{"compound": "gallium nitride (GaN)", "system": "substitutional Cd on the Ga site, charge 0, spin 1/2, about Cs symmetry, nucleus: Ga with 4 N at 1.92 to 1.96 Å, 5.17 Å from the atom with the most spin, mean of 2 alike", "method": "DD-PBE0 on HSE06 geometries", "remark": "the isotropic part lacks core polarization", "isotropic hyperfine parameter a(⁶⁹Ga) [MHz]": -15.7, "b(⁶⁹Ga) (axial hf term, A∥ = a + 2b) [MHz]": 2.45}
{"compound": "Cl on O's site in amorphous In-Zn oxide (In:Zn = 1:5)", "system": "Fermi level at the conduction band minimum, against ½Cl2 and ½O2", "method": "r2SCAN", "remark": "a learned potential made the glass; not checked against measurements; some sites trap no further electrons", "standard deviation of the formation energy over sites, charge state +1 [eV]": 0.32}
{"compound": "α-cristobalite SiO2(101) with 4.9 single silanols per nm²", "system": "band of the antisymmetric deformation of CH3 bonded to N (12 modes per cell) at the reacting site after the step Al-O-H* + Hf(NMe2)4 → Al-O-Hf(NMe2)3* + HNMe2 (earlier: AlMe3 monomer binds at O-H and loses Me as CH4, then H2O replaces the grafted group's Me with OH, releasing CH4 (twice)), 1.6 nm² cell", "method": "r²SCAN+rVV10", "remark": "not checked against measurements; the product may have lower forms", "IR intensity per cell from the dynamic dipole normal to the surface [km/mol]": 30}
{"compound": "Ir(CH3NC(CH3)NCH2)(CO)2 adsorbed on Ir(111) precovered with 23.6 B per nm²", "system": "1.61 nm² cell", "method": "rev-vdW-DF2", "remark": "the surface itself rearranges; the search may have missed a lower arrangement of the layer", "internal Ir-N bond length of the adsorbate [Å]": 2.30, "maximum C-O bond length within the adsorbate [Å]": 1.16}
{"compound": "bare Cu(111)", "system": "C atom (bonded to 2 H, N and C; one of 2 alike) of intact adsorbed ethylenediamine, coverage 1.14 per nm²", "method": "PBEsol ΔSCF on r²SCAN+rVV10 geometries", "remark": "not checked against measurements; the hole is probably overscreened in this small cell", "core-level C 1s binding-energy shift (relative to C bonded to 2 H, N and C in gaseous ethylenediamine, after adding the adsorbate-free surface's work function) [eV]": 0.22}
{"compound": "reaction H2* + Cl* → HCl* + H* on Si-terminated MnP-type RhSi(011) (axes b < a < c) precovered with 8.8 Cl per nm²", "system": "1.58 nm² cell", "method": "RPBE//rev-vdW-DF2", "activation energy relative to the separately adsorbed reactants [eV]": 0.63, "reverse activation barrier from the separately adsorbed products [eV]": 0.69}
{"compound": "amorphous indium gallium zinc oxide with an atomic ratio of In:Ga:Zn = 1:2:1", "system": "random atom, defect-free", "method": "r²SCAN ΔSCF", "remark": "not checked against measurements; a learned potential made the glass", "In 3d core-level shift (CLS) averaged over 16 sites and referenced to the mean In binding energy in the defect-free film [eV]": 0.05, "lowest In 3d core-level shift among 16 sites, relative to the mean In 3d binding energy of the defect-free film [eV]": -0.56, "In 3d core-level binding energy shift relative to the In average in the defect-free film (maximum over 16 sites) [eV]": 0.60, "1σ spread of the In 3d core-level binding-energy shift over 16 sites [eV]": 0.34, "site-averaged In 3d CLS in 5-fold oxygen coordination (8 sites, site BE minus mean In BE in the defect-free film) [eV]": 0.23, "site-averaged In 3d CLS in 6-fold oxygen coordination (7 sites, site BE minus mean In BE in the defect-free film) [eV]": -0.13}
{"compound": "clean Al-adatom-reconstructed AlN(0001)-2×2", "system": "reaction B(C2H5)3(g) → B(C2H5)2* + C2H5* (dissociative adsorption; B(C2H5)2 goes to the Al adatom and C2H5 to the Al rest atom) at an adatom and the nearest rest atom (bare Al and bare Al), 1.00 nm² cell", "method": "transition-state theory on rev-vdW-DF2//r²SCAN+rVV10", "remark": "r2SCAN+rVV10 missed its lab check on barriers", "log10 of the rate constant (s⁻¹) for reaction from the adsorbed state at 1100 °C": 11.0, "log10 of the rate constant (s⁻¹) for reaction from the adsorbed state at 1350 °C": 11.4, "log10 of the rate constant (s⁻¹) for reaction from the adsorbed state at 1600 °C": 11.7}
{"compound": "defective BaZrO3 in the perovskite structure with 1 O vacancy and 2 Zr-site Sc per 8 f.u.", "system": "lowest arrangement found, stress-free, space group Amm2, pseudocubic axes a ≤ b ≤ c", "method": "PBEsol", "remark": "not checked against measurements; functionals disagree on whether it's polar; its symmetry isn't settled; includes local shifts around the defects", "polar displacement parallel to a averaged over zirconium sites [Å]": 0.006, "mean Zr polar displacement ⟨ub⟩ [Å]": 0.006, "average Zr polar off-centering along c [Å]": 0.000, "polarization estimated from nominal ionic charges [μC cm⁻²]": 0.9}
{"compound": "monoclinic ZrO2", "space_group": "P21/c", "system": "Cl on O's site next to N on O's site, charge -1, spin 1/2, on the O site with 4 Zr at a mean 2.21 Å and the O site with 3 Zr at a mean 2.09 Å, about C1 symmetry, nucleus: Cl with 3 Zr at 2.42 to 2.63 Å, 2 O at 2.63 to 2.69 Å and 1 N at 2.70 Å, part of the defect, 2.42 Å from the atom with the most spin", "method": "r²SCAN on HSE06 geometries", "CQ(³⁵Cl) [MHz]": 10.5, "spin-up minus spin-down electron count in the atom's Voronoi cell [electrons]": 0.015}
{"compound": "amorphous MgSiO3", "system": "reaction Si-O + HBr → Si-Br + H-O of one molecule with one Si-O bond, at one 1.61 Å bond picked as typical, with the attacked Si bonded to 4 O, and the leaving O to 1 Si and 2 Mg at angles of 112° and 125° to the bond", "method": "r²SCAN+rVV10", "remark": "a learned potential made the glass; the molecule splits at another bond first", "calculated Γ–Γ gap of the periodic cell in the product configuration [eV]": 4.54}
{"compound": "cubic BN", "system": "substitutional Ti on the B site, charge -1, spin 1, about Td symmetry, nucleus: N with 4 B at 1.56 to 1.59 Å, 3.0 Å from the atom with the most spin, mean of 12 alike", "method": "DD-PBE0 on HSE06 geometries", "isotropic hyperfine parameter A_iso of ¹⁴N [MHz]": 0.16, "dipolar hyperfine coupling T of ¹⁴N (A∥ = A_iso + 2T) [MHz]": 0.20, "spin-up minus spin-down electron count in the atom's Voronoi cell [electrons]": 0.004}
{"compound": "the reaction Ru(acac)2(CO)2* → Ru(acac)(CO)2* + acac* on Ru(0001) precovered with 23.9 B per nm²", "system": "1.59 nm² cell, acac: acetylacetonate", "method": "harmonic transition-state theory on r²SCAN+rVV10//rev-vdW-DF2", "remark": "the same calculation in rev-vdW-DF2 missed its lab check on clean surfaces' barriers; the surface itself rearranges; the search may have missed a lower arrangement of the layer; only an estimate, as no saddle converged; may be too fast, as any rise to the separated fragments isn't counted", "log10 of the forward rate coefficient in s⁻¹ at 200 °C": -8.4, "log10 of the forward rate coefficient in s⁻¹ at 300 °C": -4.7, "log10 of the forward rate coefficient in s⁻¹ at 400 °C": -2.2, "log10 of the reactive uptake coefficient per gas-surface collision at T = 300 °C": -8.1}
{"compound": "Si(111), with one OH on each top Si atom", "system": "ordered monolayer of the aminosilane C22H49NSi (O-H* + R-SiMe2(NMe2) → O-SiMe2R* + HNMe2, R = octadecyl), 2.23 molecules per nm², 2 per cell", "method": "rev-vdW-DF2", "remark": "not checked against measurements", "energy of reaction per attached molecule starting from the unfunctionalised substrate and the gas (negative if downhill) [eV]": -2.04, "energy change per unit area on reaction of the gas with the uncoated surface (negative if energy is released) [eV/nm²]": -4.5}
{"compound": "amorphous indium gallium zinc oxide with an atomic ratio of In:Ga:Zn = 2:3:1", "system": "Ga atom (bonded to 4 O; to 5 O without the defect; 3.69 Å from the defect) at interstitial H (charge -1; as H on metal; nearest metals In at 1.9 Å, In at 2.0 Å, Ga at 3.0 Å, Ga at 3.2 Å and In at 3.4 Å)", "method": "HSE06 on r²SCAN geometries", "remark": "such values missed their lab check; a learned potential made the glass; the structure isn't a minimum in HSE06; usually not the lowest form at this charge", "C_Q(⁷¹Ga) [MHz]": -18.5}
{"compound": "4H-SiC(0001), with one H on each top Si atom", "system": "band of the antisymmetric C-H stretch of CH3 bonded to N (the highest in wavenumber of 3 such; 3 modes per cell) at the reacting site after the step Si-H* + Hf(NMe2)4 → Si-Hf(NMe2)3* + HNMe2, 1.0 nm² cell", "method": "rev-vdW-DF2", "remark": "the product may have lower forms", "average length of the bonds undergoing the stretching vibration [Å]": 1.099}
{"compound": "interstitial H in amorphous In-Ga-O with an In/Ga atomic ratio of 1/5", "system": "180-atom sample no. 3, Fermi level at the conduction band minimum, against ½H2", "method": "HISS", "remark": "a learned potential made the glass; the activation energy is too high, to judge by measurements", "formation plus migration energy for long-range diffusion, from the lowest-energy site, charge state +1 [eV]": 0.94}
{"compound": "aqueous [Fe(CH2N5)(CH3N5)(OH)2(H2O)2]", "system": "octahedral, sextet, ligand bound by 2 ring N, protonated at ring N; ligand, in any protonation state: 5-aminotetrazolate", "method": "ωB97M-V/SMD//B3LYP-D4 with 12 explicit outer waters", "net intrinsic atomic orbital charge of the outer-sphere water molecules [e]": -0.04}
{"compound": "zinc selenide (ZnSe)", "system": "substitutional In on the Zn site, in its lowest form at each charge", "method": "r2SCAN", "remark": "not checked against measurements", "defect relaxation volume in charge state +1 at EF = E_VBM [Å3]": 15.0, "relaxation volume in charge state +1 with the Fermi level at the conduction band minimum [Å3]": 25.5, "strain derivative of the defect formation energy, dE_f/dε, for biaxial tension in the (001) plane, q = +1, EF at the VBM [meV/%]": -50, "formation energy change per unit tensile strain under [110] uniaxial stress, q = +1, EF at the valence band maximum [meV/%]": -25}
{"compound": "amorphous In-Ga oxide (In:Ga = 1:1)", "system": "In atom (bonded to 6 O; to 5 O without the defect; 2.67 Å from the defect) at interstitial H (charge +1; as a hydroxyl; nearest metals Ga at 2.5 Å, In at 2.7 Å, In at 2.7 Å, Ga at 2.8 Å and In at 3.1 Å)", "method": "LAK on r²SCAN geometries", "remark": "such values missed their lab check, which had only other elements; a learned potential made the glass", "C_Q (e²qQ/h) of ¹¹⁵In [MHz]": 299}
{"compound": "intermediate species in Al–As bond rupture via HF attack on AlCl2(H2O)-AsH2 (a molecular model of AlAs) in aqueous medium", "system": "3 further explicit waters, etchant at 1 mol/L, direct path with no adduct; at this point: with the bond whole and no new group other than water on the metal", "method": "B3LYP-D4/C-PCM", "Al(central)–As(leaving) bond length [Å]": 2.694}
{"compound": "shorted Hf0.5Zr0.5O2-based FeCAP (Pca21 phase, (111) orientation) with Rh(111) electrodes", "system": "6 cation planes thick, ordered alloy, fcc Rh strained to fit the film, abrupt single-domain model, polarization counted from cubic fluorite, with 1/2 N added for each outermost cation at its top interface, at the bottom electrode", "method": "TASK on r²SCAN+rVV10 geometries", "remark": "the same calculation in r2SCAN+rVV10 missed its lab check; includes any change in the interface's bonding", "ferroelectric modulation of the electron barrier height (polarisation away from minus towards the electrode) [eV]": -0.06}
{"compound": "zero-bias junction of w-Al0.67Sc0.33N(0001) with Ti-terminated TiN(111) on both sides", "system": "8 cation planes thick, ordered alloy with zigzag chains of the rarer cation, rock-salt TiN strained to fit the film, single domain, with Y in place of all the outermost cations at its top interface, polarized away from the top interface", "method": "LDA on r²SCAN+rVV10 geometries", "remark": "the same calculation in HSE06 missed its lab check; the electrode is strained by up to 5.6%; carriers spilled into the film in r2SCAN+rVV10, so barriers and fields reflect a pinned band edge, not the interface", "electron Schottky barrier height with polarization pointing away from the interface [eV]": -0.73, "electron Schottky barrier height with polarization pointing toward the interface [eV]": 1.60, "p-type SBH (polarization away from the interface) [eV]": 3.72, "hole Schottky barrier height with polarization pointing toward the interface [eV]": 1.39}
{"compound": "cobalt silicide (CoSi2)", "space_group": "Fm-3m, #225", "system": "single additional P atom, having taken the site of one Co, which it pushed off", "method": "RPBE + defect scattering theory", "remark": "not checked against measurements; a host atom left its site as it relaxed; probably only metastable against splitting into two defects", "specific residual resistivity (dilute limit) [μΩ cm per at.%]": 13.9}
{"compound": "GaSb (F-43m) with Sn on 6.25% of the Ga sites (1.1×10²¹ cm⁻³)", "system": "periodic array of neutral dopants, at the undoped r2SCAN+rVV10 lattice", "method": "r2SCAN", "remark": "not checked against measurements", "(EF − E_CBM)_SOC − (EF − E_CBM)_noSOC for the rigid-band pristine host with the same number of electrons [eV]": -0.006}
{"compound": "amorphous form of Ga2O3", "system": "O atom (bonded to 3 Ga; 2.65 Å from the defect) at an O vacancy with one H 3.0 Å away (charge -1; as H on metal; the missing O was bonded to 3 Ga; the metals nearest to the vacant site are Ga at 1.0 Å, Ga at 1.8 Å, Ga at 2.5 Å, Ga at 3.0 Å and Ga at 3.2 Å)", "method": "HSE06 on r²SCAN geometries", "remark": "such values missed their lab check; a learned potential made the glass; metals trap two of the electrons; includes a lasting rearrangement of the glass", "electric quadrupole coupling constant C_Q of the O-17 nucleus [MHz]": 3.64}
{"compound": "reaction RhCl(CO)2* → RhCl(CO)* + CO* on Al/Rh-terminated RhAl(110) precovered with 5.9 CH3 per nm²", "system": "1.01 nm² cell", "method": "r²SCAN+rVV10//rev-vdW-DF2", "remark": "the same calculation in rev-vdW-DF2 missed its lab check on clean surfaces' barriers; it may split as it lands", "barrier height from the adsorbed reactant to the transition state [eV]": 0.10}
{"compound": "bare bixbyite In2O3(111)", "system": "band of the antisymmetric In-O stretch of O bonded to Hf and three In (mixed with the In-O stretch of O bonded to Hf and two In; one mode per cell) at the reacting site after the step HfCl4 → HfCl3* + Cl*, 1.8 nm² cell", "method": "r²SCAN+rVV10", "remark": "the product may have lower forms; less sure, as it couples to atoms that were held", "participation of the named motion in the band [%]": 78}
{"compound": "amorphous CaMgSi2O6 network", "system": "one Ar atom, at one cell's lowest site, centred 2.42 Å from the nearest atom of the undisturbed glass, closest contact Ar to O 2.70 Å", "method": "r²SCAN+rVV10", "remark": "not checked against measurements; a learned potential made the glass", "binding energy of the dissolved species in the host (free gas as zero, negative if bound) [eV]": 0.65, "zero-point energy correction to the solution energy [eV]": 0.03}
{"compound": "gallium arsenide (GaAs)", "system": "substitutional Au on the Ga site, charge +1, spin 3/2, about C3v symmetry, nucleus: Au with 4 As at 2.51 to 2.53 Å, part of the defect and with the most spin", "method": "r²SCAN on HSE06 geometries", "remark": "transition-metal guests' couplings missed their lab check; the ground state is unsure; the orbital term is left out, and may be large", "isotropic HFCC of gold-197 [MHz]": -41.0, "gold-197 anisotropic hf parameter b (A∥ = a + 2b) [MHz]": 1.18}
{"compound": "monoclinic (P21/c) Hf0.25Zr0.75O2 with La on 6.25% of the cation sites and compensating vacancies on 1.56% of the O sites", "system": "stress-free, one quasi-random Zr23Hf7La2O63 cell", "method": "r2SCAN", "remark": "not checked against measurements", "pseudocubic lattice parameter, shortest axis [Å]": 5.165, "intermediate-length cell edge in the pseudocubic setting [Å]": 5.259, "longest pseudocubic lattice parameter [Å]": 5.332}
{"compound": "reactant complex of the gas-phase abstraction Pt(acac)2 + Cl → Pt(CH3C(O)CHC(CH2)O)(acac) + HCl", "system": "doublet; acac: acetylacetonate", "method": "r²SCAN-D4//ωB97X-D3(BJ)", "remark": "not checked against measurements", "ΔH_298 with respect to the isolated reactants [kJ/mol]": -150.0}